PET-OMAD-S (machine-learned potential) predicts that WVCN [No. 31] has a lowest optical phonon at the zone centre (negative if imaginary) of 170.6 cm⁻¹. MACE-MPA-0 (machine-learned potential) predicts that AlIr4Ti5 [No. 123] has a lowest optical phonon at the zone centre (negative if imaginary) of 50.02 cm⁻¹.